DFT results

Formula  Space group  System  Theory  Remark  Result
single cobalt adatom on suspended monolayer MoTe2 (1H polytype) without defects  -  at the relaxed adatom position  r2SCAN+rVV10  this method missed its lab check  d⊥ from the sheet mid-plane 2.66 Å
ligand-exchange pathway from SiHCl3 + BH3 to SiH2Cl2 + BH2Cl in the gas phase  -  -  r2SCAN-D4//ωB97X-D3(BJ)  not checked against measurements  enthalpy of activation at 298 K (singlet pathway, from separated reactants) 35.0 kJ/mol
intermetallic SrPb3  Pm-3m, cubic  r2SCAN-optimized geometry  PBEsol + Boltzmann transport with a constant mean free path  not checked against measurements; the lattice has imaginary phonons at 295 K in one or more functionals  orbital contribution to the transverse MR ratio (3-axis avg., B·λ = 100 T·nm) 6.9 %; orbital contribution to the transverse MR ratio (3-axis avg., B·λ = 1000 T·nm) 140 %; longitudinal orbital MR ratio [ρ(B) − ρ(0)]/ρ(0) at Bℓ = 100 T nm, three-axis mean 2.5 %; longitudinal orbital MR ratio [ρ(B) − ρ(0)]/ρ(0) at Bℓ = 1000 T nm, three-axis mean 22 %
Y-doped wurtzite AlN with Y on 8.33% of cation sites, confined to alternate (0001) planes  -  fully relaxed Al44Y4N48 supercell, single-domain  DFT (LDA)  not checked against measurements  piezoelectric constant e33 1.75 C/m2; piezoelectric constant e31 -0.69 C/m2; piezoelectric constant e15 -0.41 C/m2; piezoelectric stress constant e31,f of a clamped thin film -1.32 C/m2
transition state in the aqueous oxidation of the Ge-H bond of Ge(SiH3)2(OH)-H (a cluster model of SiGe) by peracetic acid  -  3 further explicit waters, etchant at 1 mol/L, one-step oxidation; at this point: Ge-O forms, H-O forms, Ge-H breaks, O-O breaks and 2 H transfers  B3LYP-D4/C-PCM  -  Ge(central)–H(leaving) bond length 1.636 Å; magnitude of the imaginary wavenumber 788 cm-1; length of the partially formed Ge-O bond 2.997 Å; entering group–reaction centre–leaving group angle 7 °
cyclo[CH(SiCl3)CHCHCHCH](ads) on NiSi2(111), Si-terminated  -  -  optB88-vdW//rev-vdW-DF2  the same calculation in rev-vdW-DF2 missed its lab check  chemisorption or physisorption energy (negative if bound) -1.57 eV; formation energy relative to HCl(g), SiH4(g), CH4(g) and H2(g) 1.74 eV
low-density amorphous InGaZnO4 (4.75 g/cm³)  -  O atom (bonded to 3 In and 1 Ga at 2.03 to 2.31 Å), no defects, quench #7  LAK on r2SCAN geometries  such values missed their lab check; a learned potential made the glass  electric quadrupole coupling constant C_Q of the O-17 nucleus -3.18 MHz
amorphous InGaO_x (In/Ga = 2/1)  -  Ga atom (bonded to 4 O at 1.83 to 1.85 Å), no defects, quench #1  LAK on r2SCAN geometries  such values missed their lab check; a learned potential made the glass  ⁷¹Ga QCC (C_Q) -9.2 MHz